DFT results

transition-state theory on HSE06-D3(BJ)//r2SCAN+rVV10 predicts that the reaction [C2F3O2]* + Ru(EtCp)2 → EtCp* + [C2F3O2]Ru(EtCp) (Ru(EtCp)2 = bis(ethylcyclopentadienyl)ruthenium) at a full inhibitor layer of CF3COOH (bound by CF3COOH + NH2* → C2O2F3* + NH3; 3.4 per nm²) on amorphous Si3N4 with 4.3 NH2 and 4.3 NH per nm² (1.16 nm² cell, gas at 10 Pa) (remark: not checked against measurements; a structure isn't fully relaxed; from a constrained structure, not a true saddle; its edge-sharing tetrahedra may be unusually reactive; one patch of a glass that a learned potential made; other bonds change too; the final products' energy is unknown; the slab has a lower form; with estimated vibrations) has a log10(r_net / s⁻¹) per site at 150 °C, competing reactions neglected of -71.5, a log10(r_net / s⁻¹) per site at 250 °C, competing reactions neglected of -58.1 and a log10(r_net / s⁻¹) per site at 350 °C, competing reactions neglected of -49.0.

r2SCAN ΔSCF gives an In atom (neighbours O at 2.07, 2.09, 2.10, 2.10 and 2.24 Å; nearest metal Zn at 3.10 Å) in amorphous InGaZnO4 (cooled at 3 K/ps) (defect-free, quenched sample 2) (remark: not checked against measurements; a learned potential made the glass) an In 3d XPS binding energy shift vs. the mean over In atoms in the defect-free film of -0.08 eV.

r2SCAN+rVV10 gives a free-standing (10-10) film of 6 cation layers cut from wurtzite (P63mc) ZnO (2×1 cell, with 3 H2O taken up on each face per 34 Å² cell) (remark: not checked against measurements) a ⟨M–O⟩ bond length of 3-coordinated surface O atoms of 1.93 Å, an average Bader charge of 3-fold coordinated surface O of -1.26 e, a ⟨M–O⟩ bond length of 4-coordinated surface O atoms of 1.97 Å, an average Bader charge of 4-fold coordinated surface O of -1.27 e, an average metal–OH bond length of surface μ_1-OH of 1.93 Å and an average Bader charge per surface OH with 1 cation neighbor of -0.66 e.

r2SCAN meta-GGA gives a Ga atom (bonded to 4 O; to 5 O without the defect; 2.45 Å from the defect) at an O vacancy holding two H (charge +2; as one H on metal and a hydroxyl; the missing O was bonded to 1 Ga and 3 Zn; nearest metals Zn at 1.8 Å, Zn at 1.9 Å, Zn at 2.1 Å, Ga at 2.4 Å and In at 3.4 Å) in amorphous In-Ga-Zn oxide (In:Ga:Zn = 1:2:1) (remark: such values missed their lab check; a learned potential made the glass) a NQCC C_Q for Ga-71 of 13.9 MHz and a quadrupolar asymmetry of 0.84.

detailed balance with unit sticking on r2SCAN+rVV10//rev-vdW-DF2 predicts that atomic F adsorbed on Al-terminated RuAl(100) (remark: the same calculation in rev-vdW-DF2 missed its lab check on binding energies) has a log10 of the desorption rate constant in s⁻¹ at 200 °C of -46.0, a log10 of the desorption rate constant in s⁻¹ at 300 °C of -35.5 and a log10 of the desorption rate constant in s⁻¹ at 400 °C of -28.1.

r2SCAN ΔSCF predicts that an O atom (neighbours Ga at 1.89 Å (which has 4 O), In at 2.14 Å (6 O), Ga at 2.18 Å (5 O), In at 2.37 Å (6 O); 2.63 Å from the defect) at interstitial H (charge -1; as H on metal; nearest metals Ga at 1.8 Å, In at 2.0 Å, In at 2.7 Å, In at 3.1 Å and In at 3.4 Å) in In-Ga-O in the amorphous phase (In:Ga at. ratio 1:1) (remark: not checked against measurements; a learned potential made the glass; usually not the lowest form at this charge; includes a lasting rearrangement of the glass; without the cell's charged background, about 0.2 eV higher per unit of positive charge) has an O 1s XPS binding energy shift vs. the mean over O atoms in the defect-free film of -0.28 eV.

PBEsol ΔSCF on r2SCAN+rVV10 geometries predicts that a C atom (in C5H7O2; bonded to 2 C and O) of reacted acetylacetone (enol) (split into C5H7O2 (on Al and N) and H (on N)) on bare AlN(10-10) (coverage 1.08 per nm²) (remark: its lab check passed, but had no case like this; other products may be lower) has an EB(C 1s) (adsorbate-free surface E_vac = 0, calibrated to one experimental line) of 290.38 eV.

transition-state theory on rev-vdW-DF2//r2SCAN+rVV10 gives the reaction [C6H7N]* + Ru(tmm)(CO)3 → [C6H7N]Ru(tmm)(CO)2* + CO (Ru(tmm)(CO)3 = tricarbonyl(trimethylenemethane)ruthenium) at a full inhibitor layer of aniline (bound by aniline → aniline*; 1.8 per nm²) on pristine Pt(111) (1.67 nm² surface unit cell, gas-phase pressure of 10 Pa) (remark: not checked against measurements; the separated products may be too high; with estimated vibrations) an Ea,des of the gaseous product at 250 °C (Arrhenius) of 1.93 eV and a 250 °C desorption rate constant of the gaseous product, as log10(k/s⁻¹) of -4.7.

transition-state theory on PBEsol with r2SCAN+rVV10's prefactor predicts that Au/Au(111), single adatom at a B-type step (remark: the same calculation in r2SCAN+rVV10 missed its lab check on barriers) has an interlayer mass-transport rate per path, hopping mechanism, downward, at 25 °C of 7.8e+06 s⁻¹, an interlayer mass-transport rate per path, hopping mechanism, downward, at 100 °C of 9e+07 s⁻¹, an interlayer mass-transport rate per path, hopping mechanism, downward, at 250 °C of 1.4e+09 s⁻¹ and an interlayer mass-transport rate per path, hopping mechanism, downward, at 400 °C of 6.8e+09 s⁻¹.

r2SCAN meta-GGA gives an O atom (bonded to 3 In; to 2 In and 1 Zn without the defect; 3.79 Å from the defect) at interstitial H (charge -1; as a hydroxyl; nearest metals Ga at 2.4 Å, Zn at 2.4 Å, Ga at 2.6 Å, In at 2.8 Å and Zn at 2.9 Å) in amorphous In-Ga-Zn oxide (In:Ga:Zn = 2:2:1) (remark: not checked against measurements; a learned potential made the glass; it may ionize in a larger cell; metals trap two of the electrons, and in HSE06 such forms are almost never as stable as charge +1; without the cell's charged background, about 0.2 eV higher per unit of positive charge; with the core hole its sign may differ) an initial-state contribution to the O 1s binding energy shift from the average over O atoms in the defect-free film of -0.29 eV and an initial-state contribution to the O 1s binding energy shift, referenced to the same atom with no defect present of -0.20 eV.

harmonic transition-state theory on r2SCAN+rVV10//rev-vdW-DF2 gives the reaction SiClN(CH3)2* → SiN(CH3)2* + Cl* on Mo/Si-terminated tetragonal MoSi2(110) (remark: the same calculation in rev-vdW-DF2 missed its lab check on barriers) a log10 of the forward rate constant in s⁻¹ at 200 °C of 8.2, a log10 of the forward rate constant in s⁻¹ at 300 °C of 9.2, a log10 of the forward rate constant in s⁻¹ at 400 °C of 9.9 and a log10 of the site-normalized backward rate constant in s⁻¹ at unit coverages, 300 °C of 9.5.

transition-state theory on r2SCAN+rVV10 predicts that the reaction Si3H8 → SiH2(SiH3)* + SiH3* (opening one of the surface's Si-O bonds) on amorphous SiO₂ after drying, with exposed, strained Si and a free OH coverage of 1.4 per nm² (1.45 nm² surface unit cell, gas-phase pressure of 10 Pa) (remark: this method missed its lab check on sticking probabilities; one patch of a glass that a learned potential made; the slab has a lower form; with estimated vibrations) has a log10 of the pre-exponential factor for the reaction from the adsorbed state in s⁻¹ at 250 °C of 11.6 and a log10 of the rate constant from the adsorbed state in s⁻¹ at 250 °C of 0.7.

transition-state theory on r2SCAN+rVV10 predicts that the reaction [C2H5O]* + Hf(MeCp)2Me(OMe) → Me* + [C2H5O]Hf(MeCp)2(OMe) (Hf(MeCp)2Me(OMe) = methoxo(methyl)bis(methylcyclopentadienyl)hafnium) at a full inhibitor layer of ethanol (bound by EtOH → C2H5O* + ½ H2; 4.7 per nm²), less one molecule per cell, on pristine Cu(111) (1.48 nm² surface unit cell, gas-phase pressure of 10 Pa) (remark: not checked against measurements; a higher saddle may lie on the way; an unconfirmed saddle; with estimated vibrations) has a log10(r_net / s⁻¹) per site at 150 °C, competing reactions neglected of -5.1, a log10(r_net / s⁻¹) per site at 250 °C, competing reactions neglected of -4.8 and a log10(r_net / s⁻¹) per site at 350 °C, competing reactions neglected of -4.6.

r2SCAN+rVV10//rev-vdW-DF2 predicts that Mo(PF₃)₆ adsorbed on the (110) facet of Mo₃Si with Si as the terminating layer (remark: the same calculation in rev-vdW-DF2 missed its lab check) has an adsorption energy ΔE_ads (exothermic negative) of -0.65 eV and a formation energy ΔEf with respect to solid molybdenum and gaseous HF, PH₃ and H₂ of -13.39 eV.

r2SCAN meta-GGA gives wurtzite Ga₀.₇₅Sc₀.₂₅N with 16.7% In on the cation sublattice (zero stress, one Ga₂₈Sc₁₂In₈N₄₈ special quasirandom structure (SQS), single-domain) (remark: not checked against measurements) an e33 of 1.41 C m⁻², an e31 of -0.51 C m⁻², an e15 of -0.27 C m⁻² and a substrate-clamped piezoelectric coefficient (e31,f) of -1.16 C m⁻².

r2SCAN+rVV10 gives intralayer O interstitial in free-standing monolayer 2H-MoSe₂ (remark: not checked against measurements) an uncharged-defect formation energy (μ from O₂ gas) of 0.06 eV.

TASK on r2SCAN+rVV10 geometries gives a T-phase (P4mm) KNbO₃ (001) layer between two grounded Al (001) contacts (16 cation planes thick, ending in NbO2 below and KO above, fcc Al strained to fit the film, abrupt single-domain model, polarized toward the top interface) (remark: the same calculation in HSE06 missed its lab check; an electrode reconstructed; sensitive to the k-mesh; carriers spilled into the film in r2SCAN+rVV10, so barriers and fields reflect a pinned band edge, not the interface) an electron injection barrier at the electrode from which the polarization points away of -0.39 eV, an n-type SBH (polarization into the interface) of -0.32 eV, a hole barrier Φh at the interface with negative bound polarization charge of 2.83 eV and a p-type SBH (polarization into the interface) of 2.76 eV.

LAK gives monoclinic CaCu intermetallic (P2₁/m, #11) (relaxed using the r2SCAN functional, b the shortest axis and c the longest) a constant-mean-free-path ρλ (harmonic mean over the three principal axes) of 18.2 ×10⁻¹⁶ Ω m².

one-shot HSE06 on r2SCAN+rVV10 orbitals and geometries gives an isolated slab with 6 metal-atom layers built from bulk ferroelectric Pca21 HfO₂ in the (001) orientation (polar axis along c, uptake of 1 NH₃ per face per 26 Å² cell, face polarity as cut) (remark: not checked against measurements; the film left that phase as it relaxed, and what it became depends on the search) a surface excess energy per unit area relative to the parent crystal and gaseous NH₃ at 0 K, averaged over both sides of 0.885 J/m^2 and a ΔE vs. bulk m-phase (P21/c) and free NH₃ at 0 K of 313.0 meV per cation.

r2SCAN+rVV10 predicts that polar orthorhombic (Pca21) ZrO2 with Y on 6.25% of the cation sites and compensating vacancies on 1.56% of the O sites ((111) film at +2% biaxial strain, one quasi-random Zr30Y2O63 cell, single domain, axis 1 the long one and 3 along the polarization as counted from fluorite) (remark: not checked against measurements) has an effective thin-film piezoelectric coefficient d33,f (substrate-clamped, along the surface normal) of 0.95 pm/V.

LAK with a full core hole on r2SCAN geometries gives an O atom (neighbours Zn at 1.92 Å (which has 4 O), In at 2.13 Å (5 O), Ga at 2.16 Å (4 O), In at 2.21 Å (6 O); 2.45 Å from the defect) at an O vacancy (charge 0; the missing O was bonded to 2 Ga and 1 Zn; nearest metals Ga at 1.6 Å, Ga at 1.6 Å, Zn at 2.4 Å, Zn at 3.2 Å and Zn at 3.6 Å) in a-InGaZnO (In:Ga:Zn = 1:1:2) (broadened by 1 eV, energy scale aligned to the experimental peak of ZnO) (remark: not checked against measurements; a learned potential made the glass) an O K-edge σ_abs at peak 1 of 2 of 1.36 Mb and an oxygen K-edge photoabsorption cross section at peak 2 of 2 of 0.69 Mb.

TASK predicts that interstitial H near the interface of SiO2 on Si(001) under 1.5% biaxial compression (5.7 Å from interface 1 in a-SiO₂, bonded to 1 O for q = +1 and to 1 Si for q = -1) (remark: one site in one model; the same calculation in HSE06 missed its lab check) has a (+1/-1) charge transition level above the Si VBM of 0.53 eV.

HSE06 on r2SCAN geometries predicts that an O atom (bonded to 1 Ga and 3 Zn; 3.01 Å from the defect) at an O vacancy (charge 0; the missing O was bonded to 2 Ga and 1 Zn; nearest metals Ga at 1.6 Å, Ga at 1.6 Å, Zn at 2.9 Å, Zn at 3.4 Å and Zn at 3.4 Å) in Ga-Zn-O in the amorphous phase (Ga:Zn at. ratio 1:2) (remark: such values missed their lab check; a learned potential made the glass; includes a lasting rearrangement of the glass; the sign means little, as η is near 1) has a C_Q(¹⁷O) of 1.43 MHz.

transition-state theory on HSE06-D3(BJ)//r2SCAN+rVV10 with a ωB97M-V cluster correction gives the reaction AsH3(g) → AsH2* + H* (dissociative adsorption) at two bonded surface atoms (bare Ge and bare Ge) on hydrogen-passivated germanium (110) surface outside the reaction site (1.36 nm² surface cell) (remark: r2SCAN+rVV10 missed its lab check on barriers) a log10 of the reaction rate per free site in s⁻¹ from the gas at 1 Torr and 300 °C of 0.1, a log10 of the reaction rate per free site in s⁻¹ from the gas at 1 Torr and 400 °C of 0.5, a log10 of the reaction rate per free site in s⁻¹ from the gas at 1 Torr and 500 °C of 0.8, a common logarithm of the rate constant in s⁻¹ for the adsorbed reactant to cross the barrier at 300 °C of 4.6, a common logarithm of the rate constant in s⁻¹ for the adsorbed reactant to cross the barrier at 400 °C of 5.8 and a common logarithm of the rate constant in s⁻¹ for the adsorbed reactant to cross the barrier at 500 °C of 6.6.